Computed values

PZT 50/50 in I4/m; r2SCAN; direction-averaged hole mass m_h (harmonic mean) 0.667 mₑ
Rb3ScCl6 in Fm-3m; BLYP (remark: doubtful); direction-averaged hole mass m_h (harmonic mean) 2.829 mₑ